[PBEsol] V3AuCu in I4mm: bulk modulus B = 196 GPa
[PBEsol] ordered Sc0.875In0.125N in Cmmm: ΔHf = -1.77 eV/atom
[revTPSS] TaP in I41md, uniaxial strain ε = -2.4% along [001]: average volume per atom = 15.3 Å³/atom
[PBEsol] CaPdLiZn in R3m: elastic constant C13 = 23.54 GPa, elastic constant C33 = 43.69 GPa, elastic constant C44 = 16.38 GPa, direction-averaged Drude plasma frequency = 5.343 eV, free-carrier plasma energy in the ab plane = 5.675 eV, Drude plasma energy ħω_p along the c axis = 4.607 eV